* Y8SnBi3Te4 [R-3m], 119Sn Mössbauer resonance: r2SCAN+rVV10 isomer shift against CaSnO3 or SnO2 (Sn) 1.83 mm/s, quadrupole splitting (Sn) -0.10 mm/s, field gradient Vzz (Sn) 1.24 ×10²¹ V/m², field gradient's asymmetry (Sn) 0.00